Simulation summary

WC run on SrInZn₂Ga [Imm2, no. 44] finished: formation enthalpy = -0.34 eV per atom
r2SCAN+D3(BJ) run on HRhS₂ [Pmn2₁, no. 31] finished: formation enthalpy = -0.49 eV per atom
vdW-DF3-opt1 run on CaPtAs₂O₈ [C2/m, no. 12], biaxially strained by +2% in the (001) plane finished: strain energy Es = 3.159 meV atom⁻¹, mean in-plane stress (negative in compression) = 2.146 GPa
r²SCAN run on Ca₂ZnSnN [P4/mmm, no. 123], lattice parameters set to Ca₂MgSnN values finished: DOS near EF (about ±0.2 eV) = 0.509 states/eV per atom, direction-averaged Drude plasma frequency = 3.801 eV, Drude plasma frequency for light polarized in the basal plane = 2.769 eV, c-axis Drude plasma frequency = 5.294 eV, orientation-averaged ρλ product = 18.09 10⁻¹⁶ Ω m², product of resistivity and electron mean free path in the ab plane = 25.85 10⁻¹⁶ Ω m²